Calculated properties

Calculations on Li$_{4}$BaMg$_{2}$ in I4/mmm with r²SCAN+rVV10 yield an equilibrium crystal shape (ECS) elongation of 1.04, a Wulff shape flatness of 1, a fraction of the Wulff shape covered by the predominant {hkl} family of 22 %, a weighted surface energy γ̄ (Wulff shape) of 0.55 J/m2, a formation energy at a particle size of 5 nm of 0.088 eV per atom and an equilibrium morphology sphericity of 0.98.
With PBEsol, we obtain for the (100) surface plane of Cr3Si-type trimolybdenum silicide a vacuum work function of 4.4 eV.